* Be4TeSe3 in P3m1: HSE06 with spin-orbit coupling HSE06 direct–fundamental gap difference including SOC 0.53 eV, HSE06 energy gap without minus with spin-orbit interaction 0.32 eV
* CoSc9Al2Ta3Nb9O48 in P1, (010) face, on: anion: DFT-r2SCAN E_ads(H) on an anion -1.52 eV
* BaPd7ClF15 in Pm, (210) surface: DFT-r2SCAN (remark: may be polar) surface energy per unit area 0.52 J/m^2
* Ba4Pt6O19 in I23: DFT-r2SCAN mean atomic volume 14.3 Å^3/atom
* NiTi(PO4)2 in C2/m: DFT-r2SCAN mass per unit volume 3.82 g cm⁻³, energy relative to competing phases 34 meV/atom, atomisation energy per atom 5.67 eV/atom
* RbGaH3 in P-62m: DFT-r2SCAN incompressibility 12 GPa
* Ti3Cu2ZnGa6 in P4/mmm: r2SCAN+rVV10 total magnetic moment per atom 0.00 μ_B/atom
* bismuth oxide in Pbcn, (110) face: DFT-r2SCAN IP 5.20 eV